Hf in contact with GaP(001) was studied in r2SCAN, where its specific interfacial energy equals -1.46 J m⁻².
Fm-3m RbH(100) on P213 ZrOS(100) was studied in r2SCAN+rVV10, where its work of separation per unit area equals 1.27 J m⁻², its closest atomic contact across the interface equals 1.99 Å and its interface dipole potential step ΔV equals -1.70 eV.